ZnInGaO4 (space group R3m), Co on Zn's site, ordered model, charge +1, 4 unpaired electrons, no free-carrier scattering, 1e20 defects/cm³, averaged over directions by r²SCAN + T-matrix and Boltzmann transport (remark: this method missed its lab check on dopants that give free carriers; leaves out scattering by the defect's spin or reorientation; the change in the bonds probably reaches beyond the atoms calculated; the real, disordered material conducts heat much less well) -> lattice thermal conductivity at 300 K (with only the defect's mass change) 23.9 W/(m K)
alpha-Al$_2$O$_3$, interstitial copper atom, charge state +2, 1 unpaired electron, free-carrier scattering neglected, defect concentration 1×10²⁰ cm⁻³, directionally averaged by r²SCAN + T-matrix and Boltzmann transport (remark: this method missed its lab check on dopants that give free carriers; the defect's scattering is probably a little low; leaves out scattering by the defect's spin or reorientation) -> lattice thermal conductivity at 300 K (with only the defect's force-constant change, as if it had no mass) 24.9 W/(m K)
4H-SiC (space group P6$_3$mc, no. 186), substitutional gadolinium impurity at the carbon site, 4H polytype, C k site, charge state +2, 1 unpaired electron, Gd relaxed off-site, free-carrier scattering neglected, defect concentration 1×10²⁰ cm⁻³ by PBEsol (partly with r²SCAN force constants) + T-matrix and Boltzmann transport (remark: the same calculation in r2SCAN missed its lab check on dopants that give free carriers; the defect's scattering is probably a little low; leaves out scattering by the defect's spin or reorientation; may not be converged in the phonon mesh; from a small supercell, whose images affect the defect strongly; rough, as its distortion may be an artifact of one k-point) -> lattice thermal conductivity at 300 K (perpendicular to c) 78.0 W/(m K), lattice thermal conductivity at 300 K (along c) 74.8 W/(m K)
alpha-Ga2O3 (space group R-3c), Ni on Ga's site, charge -1, 2 unpaired electrons, no free-carrier scattering, 1e20 defects/cm³, averaged over directions by HSE06 (partly with r²SCAN force constants) + T-matrix and Boltzmann transport (remark: the same calculation in r2SCAN missed its lab check on dopants that give free carriers; the defect's scattering is probably a little low; leaves out scattering by the defect's spin or reorientation) -> lattice thermal conductivity at 300 K (with only the defect's force-constant change) 14.5 W/(m K)
sphalerite ZnSe, substitutional germanium impurity at the zinc site, q = +2, no scattering by free electrons or holes by PBEsol (partly with r²SCAN force constants) + T-matrix and Boltzmann transport (remark: the same calculation in r2SCAN missed its lab check on dopants that give free carriers; the defect's scattering is probably a little low; the change in the bonds probably reaches beyond the atoms calculated) -> lattice thermal conductivity at 300 K (1e17 defects/cm³) 18.2 W/(m K), lattice thermal conductivity at 300 K (1e18 defects/cm³) 18.1 W/(m K), lattice thermal conductivity at 300 K (1e19 defects/cm³) 17.8 W/(m K), lattice thermal conductivity at 300 K (1e20 defects/cm³) 15.3 W/(m K), lattice thermal conductivity at 300 K (1e21 defects/cm³) 8.96 W/(m K)
zinc-blende Ge$_{0.5}$Si$_{0.5}$ (space group F$\bar{4}$3m, no. 216), substitutional silver impurity at the germanium site, ordered host, defect in charge state -1, excluding free-carrier scattering by HSE06 (partly with r²SCAN force constants) + T-matrix and Boltzmann transport (remark: the same calculation in r2SCAN missed its lab check on dopants that give free carriers; rough, as it's largely extrapolated to long waves; rough, as its electronic state depends on the k-points; the real, disordered material conducts heat much less well; the force constants are rough) -> lattice thermal conductivity at 300 K (1e21 defects/cm³) 9.60 W/(m K)
zinc-blende AlAs (space group F$\bar{4}$3m, no. 216), substitutional boron impurity at the arsenic site, charge state 0, 2 unpaired spins by r²SCAN + T-matrix and Boltzmann transport (remark: this method missed its lab check; leaves out scattering by the defect's spin or reorientation; rough, as its electronic state depends on the k-points; sensitive to a small gap between the defect's levels) -> lattice thermal conductivity at 300 K (1e17 defects/cm³) 99.0 W/(m K), lattice thermal conductivity at 300 K (1e18 defects/cm³) 91.0 W/(m K), lattice thermal conductivity at 300 K (1e19 defects/cm³) 62.0 W/(m K), lattice thermal conductivity at 300 K (1e20 defects/cm³) 20.6 W/(m K), lattice thermal conductivity at 300 K (1e21 defects/cm³) 4.71 W/(m K)
monoclinic HfO$_2$ (space group P2$_1$/c, no. 14), substitutional arsenic impurity at the hafnium site, 1 × 10²⁰ defects per cm³ in the +1 charge state, phonon-carrier scattering not included, axes chosen so that a < b < c by PBEsol (partly with r²SCAN force constants) + T-matrix and Boltzmann transport (remark: the same calculation in r2SCAN missed its lab check on dopants that give free carriers; the defect's scattering is probably a little low; the host's anharmonic force constants fit less well than usual) -> lattice thermal conductivity at 300 K (along a) 11.2 W/(m K), lattice thermal conductivity at 300 K (along b) 12.6 W/(m K), lattice thermal conductivity at 300 K (perpendicular to a and b) 9.73 W/(m K)
zinc-blende GaAs, interstitial titanium atom, 1 × 10^20 defects per cm^3, each with charge +1 and 3 unpaired electrons, no phonon scattering by free carriers by PBEsol (partly with r²SCAN force constants) + T-matrix and Boltzmann transport (remark: the same calculation in r2SCAN missed its lab check on dopants that give free carriers; the defect's scattering is probably a little low; leaves out scattering by the defect's spin or reorientation) -> lattice thermal conductivity at 300 K (with only the defect's force-constant change, as if it had no mass) 25.0 W/(m K)
diamond-cubic Ge (space group Fd$\bar{3}$m, no. 227), substitutional iodine impurity, q = +1, no scattering by free electrons or holes by HSE06 (partly with r²SCAN force constants) + T-matrix and Boltzmann transport (remark: the same calculation in r2SCAN missed its lab check on dopants that give free carriers; rough, as its electronic state depends on the k-points; the force constants are rough) -> lattice thermal conductivity at 300 K (1e17 defects/cm³) 66.2 W/(m K), lattice thermal conductivity at 300 K (1e18 defects/cm³) 64.1 W/(m K), lattice thermal conductivity at 300 K (1e19 defects/cm³) 52.9 W/(m K), lattice thermal conductivity at 300 K (1e20 defects/cm³) 28.6 W/(m K)
zinc-blende InP, substitutional chlorine impurity at the phosphorus site, 1×10²⁰ cm⁻³ neutral defects, chlorine relaxed off-site into a vacancy–interstitial-like configuration by HSE06 (partly with r²SCAN force constants) + T-matrix and Boltzmann transport (remark: the same calculation in r2SCAN missed its lab check; rough, as an atom is too loosely held to be harmonic) -> lattice thermal conductivity at 300 K (free paths limited by boundaries to 20 nm) 3.09 W/(m K), lattice thermal conductivity at 300 K (free paths limited by boundaries to 100 nm) 5.34 W/(m K), lattice thermal conductivity at 300 K (free paths limited by boundaries to 1000 nm) 7.82 W/(m K)
zinc-blende BP, interstitial molybdenum atom, neutral point defects, number density 1·10²⁰ cm⁻³ by r²SCAN + T-matrix and Boltzmann transport (remark: this method missed its lab check; may not be converged in the phonon mesh; rough, as an atom is too loosely held to be harmonic) -> lattice thermal conductivity at 300 K (with only the defect's force-constant change, as if it had no mass) 85.7 W/(m K)